GdIrSi (space group Pnma) by PBE -> mass density 11.38 g cm⁻³, energy above the convex hull of competing phases 2 meV per atom, cohesion energy 6.20 eV per atom, density of states at the Fermi level 0.51 per eV per atom
B-phase VO₂ by r2SCAN -> mass density 4.07 g cm⁻³, energy above the convex hull of competing phases -12 meV per atom, cohesion energy 6.09 eV per atom, density of states at the Fermi level 0.29 per eV per atom [experiment: density = 4.05 g/cm³ (VO2(B)); VO2 (monoclinic, P21/c): cohesive energy = 5.9241 eV per atom (0 K)]
Ti₂O₂N (space group No. 164) by r2SCAN+rVV10 -> mass density 4.50 g cm⁻³, cohesion energy 6.76 eV per atom, density of states at the Fermi level 0.453 per eV per atom
KAgCdTe₂ (space group No. 119) by PBEsol -> mass density 5.71 g cm⁻³
CdTl2C6Se2 (space group P63mc) by r2SCAN+rVV10 -> mass density 5.93 g cm⁻³, cohesion energy 5.45 eV per atom, density of states at the Fermi level 0.019 per eV per atom
Cr₃PtN (space group No. 115) by r2SCAN+rVV10 -> mass density 9.92 g cm⁻³, energy above the convex hull of competing phases 28 meV per atom, cohesion energy 4.97 eV per atom, density of states at the Fermi level 0.74 per eV per atom
Sr₂Au₃Cd (space group No. 8) by r2SCAN -> mass density 9.55 g cm⁻³, energy above the convex hull of competing phases 13 meV per atom, cohesion energy 3.20 eV per atom, density of states at the Fermi level 0.44 per eV per atom
PbHgO (space group No. 129) by r2SCAN+rVV10 -> mass density 10.32 g cm⁻³, cohesion energy 3.05 eV per atom, density of states at the Fermi level 0.047 per eV per atom
CsTaTe₃ (space group No. 194) by r2SCAN -> mass density 6.19 g cm⁻³, cohesion energy 3.84 eV per atom, density of states at the Fermi level 0.35 per eV per atom
K₄CdP₂ (space group No. 166) by r2SCAN -> mass density 2.17 g cm⁻³, energy above the convex hull of competing phases -68 meV per atom, cohesion energy 2.08 eV per atom
CsIrSe₂ (space group No. 160) by PBE -> mass density 7.68 g cm⁻³, energy above the convex hull of competing phases 39 meV per atom, cohesion energy 3.90 eV per atom
MnFeO₃ (space group No. 9) by r2SCAN -> mass density 5.27 g cm⁻³, energy above the convex hull of competing phases 21 meV per atom, cohesion energy 5.14 eV per atom [experiment: MnFeO3 (bixbyite, Ia-3): density = 5.032 g/cm³ (X-ray)]
U₂Ru₅B₄ (space group No. 55) by r2SCAN -> mass density 12.29 g cm⁻³, energy above the convex hull of competing phases 177 meV per atom, cohesion energy 6.47 eV per atom, density of states at the Fermi level 0.66 per eV per atom
PtBe₂ (space group No. 139) by PBE -> mass density 11.18 g cm⁻³, energy above the convex hull of competing phases 86 meV per atom, cohesion energy 4.84 eV per atom, density of states at the Fermi level 0.44 per eV per atom
YCo (space group No. 221) by r2SCAN -> mass density 6.30 g cm⁻³, energy above the convex hull of competing phases 26 meV per atom, cohesion energy 4.51 eV per atom, density of states at the Fermi level 0.42 per eV per atom
K₂Sm₃H₃S₄ (space group No. 164) by r2SCAN -> mass density 4.38 g cm⁻³, energy above the convex hull of competing phases 14 meV per atom
Y₆Rh₃Si₅ (space group No. 8) by r2SCAN -> mass density 5.70 g cm⁻³, energy above the convex hull of competing phases 12 meV per atom, cohesion energy 5.59 eV per atom, density of states at the Fermi level 0.53 per eV per atom
K₃Li₂Be₆F₁₇ (space group No. 146) by r2SCAN+rVV10 -> mass density 2.56 g cm⁻³, energy above the convex hull of competing phases 21 meV per atom, cohesion energy 4.99 eV per atom
FeVO(PO4) (space group C2/c) by r2SCAN+U -> mass density 4.04 g cm⁻³, energy above the convex hull of competing phases 3 meV per atom
Ni2MnTeO6 (space group R3) by r2SCAN+U -> mass density 6.04 g cm⁻³
Na₄AgHgF₈ (space group No. 139) by r2SCAN -> mass density 4.72 g cm⁻³, energy above the convex hull of competing phases 100 meV per atom, cohesion energy 3.27 eV per atom
SrZnSb₂ (space group No. 129) by r2SCAN+rVV10 -> mass density 6.00 g cm⁻³, cohesion energy 2.99 eV per atom, density of states at the Fermi level 0.126 per eV per atom
A-site-ordered perovskite BiMn₃Cr₄O₁₂ by r2SCAN+U -> mass density 6.33 g cm⁻³, energy above the convex hull of competing phases 15 meV per atom
high-temperature hexagonal BaAl₂O₄ by r2SCAN -> mass density 4.07 g cm⁻³, energy above the convex hull of competing phases -20 meV per atom, cohesion energy 6.26 eV per atom [experiment: BaAl2O4 (P63): density = 3.99 g/cm³]
VCrH₄ (space group No. 123) by r2SCAN -> mass density 4.60 g cm⁻³, energy above the convex hull of competing phases -18 meV per atom, cohesion energy 3.08 eV per atom, density of states at the Fermi level 0.23 per eV per atom
Ba₂Hg₃O₄I₂ (space group No. 12) by r2SCAN -> mass density 7.08 g cm⁻³, cohesion energy 3.16 eV per atom
Hg₂CdTe₃ (space group No. 160) by r2SCAN+rVV10 -> mass density 7.14 g cm⁻³, energy above the convex hull of competing phases 6 meV per atom, cohesion energy 1.99 eV per atom
RbCoO₂ (space group No. 64) by r2SCAN -> mass density 4.29 g cm⁻³, cohesion energy 4.23 eV per atom [experiment: RbCoO2 (orthorhombic, Pbca): density = 4.46 g/cm³ (powder, directly measured, not X-ray density)]
Co₂RhO₆ (space group No. 162) by r2SCAN -> mass density 5.47 g cm⁻³, energy above the convex hull of competing phases 168 meV per atom, cohesion energy 4.44 eV per atom, density of states at the Fermi level 0.44 per eV per atom
LiLaMn₅Ge₄ (space group No. 65) by r2SCAN -> mass density 5.88 g cm⁻³, energy above the convex hull of competing phases 41 meV per atom, cohesion energy 3.76 eV per atom, density of states at the Fermi level 0.46 per eV per atom
AgCrTiS₄ (space group No. 10) by r2SCAN -> mass density 4.18 g cm⁻³, energy above the convex hull of competing phases 13 meV per atom, cohesion energy 4.32 eV per atom
Mn2Cu (space group I4/mmm) by r2SCAN -> mass density 7.18 g cm⁻³, cohesion energy 3.57 eV per atom, density of states at the Fermi level 0.256 per eV per atom